Computed values

formula, symmetry, functional, result
Cs6PbSe4, P63mc, "at 0 K, r2SCAN+rVV10", largest clamped Pockels coefficient r 3.44 pm/V; clamped n³r in the best direction 28.6 pm/V; largest clamped n³r over the permittivity along the field 3.21 pm/V
Mg4Te3Se, P-4m2, DD-RSH-CAM with spin-orbit coupling, calculated band gap 3.44 eV